| Crystal | System | Functional | Remark | Total electron-impact ionization cross section at 8 eV [Å²] | Total electron-impact ionization cross section at 10 eV [Å²] | Total electron-impact ionization cross section at 12 eV [Å²] | Total electron-impact ionization cross section at 15 eV [Å²] | Total electron-impact ionization cross section at 20 eV [Å²] | Total electron-impact ionization cross section at 30 eV [Å²] |
|---|---|---|---|---|---|---|---|---|---|
| gaseous B(NH2)(NHtBu)2 | name: aminobis(tert-butylamino)borane | binary-encounter-Bethe (BEB) theory on Hartree-Fock orbitals with an ωB97M-V threshold | not checked against measurements | 0.00425 | 0.400 | 0.997 | 3.13 | 9.32 | 19.0 |
| gaseous ScI2 | name: scandium diiodide | binary-encounter-Bethe (BEB) theory on G0W0 levels//ωB97X-D3(BJ) | not checked against measurements | 0.0301 | 0.296 | 2.61 | 5.98 | 9.83 | 13.9 |
| gaseous YCl2 | name: yttrium dichloride | binary-encounter-Bethe (BEB) theory on G0W0 levels//ωB97X-D3(BJ) | not checked against measurements | 0.331 | 0.838 | 1.36 | 3.57 | 6.54 | 9.85 |
| gaseous NiMe2(cod) | name: (1,5-cyclooctadiene)dimethylnickel | binary-encounter-Bethe (BEB) theory on G0W0 levels//ωB97X-D3(BJ) | not checked against measurements | 0.117 | 0.941 | 2.05 | 5.41 | 12.1 | 22.1 |
| gaseous Ta(NtBu)(NH2) | name: amido(tert-butylimido)tantalum | binary-encounter-Bethe (BEB) theory on G0W0 levels//ωB97X-D3(BJ) | not checked against measurements | 0.763 | 1.82 | 3.23 | 6.03 | 11.2 | 17.9 |
| gaseous Hf(iPr)(NMe2)3 | name: tris(dimethylamido)(isopropyl)hafnium | binary-encounter-Bethe (BEB) theory on Hartree-Fock orbitals with an ωB97M-V threshold | not checked against measurements | 0.0585 | 0.774 | 2.05 | 5.04 | 12.5 | 23.9 |
| gaseous Ta(NtBu)(NEt2) | name: (tert-butylimido)(diethylamido)tantalum | binary-encounter-Bethe (BEB) theory on G0W0 levels//ωB97X-D3(BJ) | not checked against measurements | 1.11 | 2.51 | 4.19 | 7.97 | 15.7 | 26.1 |
| gaseous ZrF | name: zirconium monofluoride | binary-encounter-Bethe (BEB) theory on G0W0 levels//ωB97X-D3(BJ) | not checked against measurements; a ground state's spin is unsure | 0.718 | 1.99 | 3.01 | 4.10 | 5.49 | 6.84 |